Computed values

Within DFT-PBEsol, Hf$_3$PdCu$_2$Zn$_3$ (P$\bar{6}$2m, no. 189) is found to have an enthalpy of formation of -0.3 eV/atom.